Computed values

Within DFT-r2SCAN, an ultrathin sheet of Sb2Se2Te (+3% biaxial strain in its plane) (remark: without LO-TO splitting) is found to have a highest-frequency Γ mode without LO–TO splitting of 181 cm-1.
Within DFT-PBE, GaTlPAs [R3m] (on the lattice of InGaPAs) (remark: without LO-TO splitting) is found to have a highest-frequency Γ mode without LO–TO splitting of 337 cm-1.
Within PET-MAD-S 1.6 (machine-learned potential), ordered In0.25Ga0.25Al0.5Sb [P-4m2] (remark: without LO-TO splitting) is found to have a highest-frequency Γ mode without LO–TO splitting of 322 cm-1.
Within PBE+D3, ordered In0.5Ga0.5S [P-6m2] (on the lattice of InGaSe2) (remark: without LO-TO splitting) is found to have a highest-frequency Γ mode without LO–TO splitting of 311 cm-1.
Al4Se3S [P3m1] (-1.5% biaxial strain in the (0001) plane, other dimensions held) was studied in PBE+D3(BJ) (remark: without LO-TO splitting), where its highest-frequency Γ mode without LO–TO splitting equals 482 cm-1.
Within DFT (LDA), Ge2Si [I-4m2] (remark: without LO-TO splitting) is found to have a highest-frequency Γ mode without LO–TO splitting of 403 cm-1.
ordered Mg0.5Zn0.5Zr2O5 [Amm2] was studied in SevenNet-0 (machine-learned potential) (remark: without LO-TO splitting), where its highest-frequency Γ mode without LO–TO splitting equals 673 cm-1.
Within DFT-PBEsol, δ-WN [P-6m2] (on the lattice of WC) (remark: without LO-TO splitting) is found to have a highest-frequency Γ mode without LO–TO splitting of 476 cm-1.